Calculated properties

Q: What does transition-state theory on rev-vdW-DF2//r2SCAN+rVV10 give for the reaction O-AlMeCl* + H2O2 → O-AlCl(OOH)* + CH4 (co-reactant's ligand exchange; following O-H* + AlMe2Cl → O-AlMeCl* + CH4; the grafted Al is bonded to one O and one OH of the surface) on α-cristobalite SiO2(101) with a single-silanol density of 4.9 nm⁻² (lateral cell size 1.63 nm²) (remark: r2SCAN+rVV10 missed its lab check on barriers)?
A: The log10 of the rate constant of crossing the barrier in s⁻¹ (from the adsorbed state, 300 °C) is 4.2 and the log10 of the rate constant of crossing the barrier in s⁻¹ (from the adsorbed state, 400 °C) is 5.4.